Relaxed structures from a DFT study of these cases:
- the etch step (*Si)(*SiH)2SiH + F2(g) → (*Si)(*SiH)2SiF + HF(g) (F2 replacing H) on Si(110), with one H on each top Si atom
- the etch step F2(g) → F (on a further H) + F (on a further Si), with the surface's Si-H parted, which frees HF (the first reaction of F2 near the Si-H end group's bond of (*Si)(*SiH)2SiH) on Si(110), with one H on each top Si atom

They can include metastable forms, forms that only their symmetry keeps from distorting, and reference structures, such as a clean host or a free molecule. Many lattices were held, and may come from another functional. Learned potentials proposed many of the starting structures, and made any amorphous part.

A slab (2 F, 24 H and 60 Si atoms), relaxed in r2SCAN+rVV10 with the first 24 atoms held:
86
Lattice="11.531 0 0 0 10.8715 0 0 0 25" pbc="T T F"
H 0 0.874 6
H 3.844 0.874 6
H 7.687 0.874 6
H 1.922 3.203 6
H 5.766 3.203 6
H 9.609 3.203 6
H 0 6.309 6
H 3.844 6.309 6
H 7.687 6.309 6
H 1.922 8.639 6
H 5.766 8.639 6
H 9.609 8.639 6
Si 0 0 7.214
Si 3.844 0 7.214
Si 7.687 0 7.214
Si 1.922 4.077 7.214
Si 5.766 4.077 7.214
Si 9.609 4.077 7.214
Si 0 5.436 7.214
Si 3.844 5.436 7.214
Si 7.687 5.436 7.214
Si 1.922 9.513 7.214
Si 5.766 9.513 7.214
Si 9.609 9.513 7.214
Si -0.001 1.359 9.127
Si 3.844 1.358 9.127
Si 7.688 1.359 9.127
Si 1.922 2.715 9.123
Si 5.766 2.717 9.126
Si 9.609 2.717 9.126
Si 0 6.796 9.126
Si 3.844 6.797 9.125
Si 7.688 6.796 9.126
Si 1.921 8.154 9.128
Si 5.766 8.153 9.125
Si 9.609 8.154 9.127
Si 7.689 -0.001 11.045
Si 11.53 -0.001 11.046
Si 1.921 4.084 11.033
Si 5.766 4.078 11.043
Si 9.609 4.077 11.042
Si 3.845 5.437 11.041
Si 7.688 5.436 11.044
Si 11.529 5.437 11.044
Si 1.92 9.511 11.047
Si 5.767 9.513 11.042
Si 9.61 9.51 11.047
Si 3.844 10.869 11.044
Si 1.921 2.711 12.941
Si 3.847 1.357 12.961
Si 7.687 1.36 12.963
Si 11.525 1.359 12.964
Si 5.765 2.72 12.961
Si 9.607 2.723 12.962
Si 0.003 6.784 12.97
Si 3.843 6.802 12.953
Si 7.688 6.793 12.963
Si 9.612 8.149 12.967
Si 1.917 8.154 12.969
Si 5.769 8.156 12.96
Si 1.929 4.113 14.82
Si 5.768 4.084 14.872
Si 9.6 4.073 14.882
Si 3.857 5.44 14.867
Si 7.688 5.427 14.874
Si 11.516 5.424 14.896
Si 1.92 9.526 14.876
Si 5.765 9.522 14.869
Si 9.609 9.521 14.873
Si 3.844 10.864 14.871
Si 7.687 10.863 14.872
Si 11.528 10.867 14.877
H 3.849 0.87 16.079
H 7.687 0.862 16.086
H 11.518 0.873 16.086
F 1.966 3.127 16.144
H 5.761 3.214 16.085
H 9.578 3.187 16.08
H 0.007 6.31 16.096
H 3.836 6.309 16.083
H 7.684 6.3 16.087
H 5.763 8.647 16.08
H 1.922 8.654 16.089
H 9.607 8.651 16.087
H 0.811 3.412 17.39
F 0.109 3.774 17.887
